Task: estimate the r²SCAN+rVV10 result for Fm-3m Ag(110) on Pm-3m CsPbCl3(110), fit 2 (remark: this method failed a lab check: work of separation).
Answer: interface separation energy 0.509 J/m^2

Task: estimate the r²SCAN+rVV10 result for P6/mmm HfB2(11-20)/Pm-3m KMgF3(100) (remark: this method failed a lab check: work of separation).
Answer: interface separation energy 0.965 J/m^2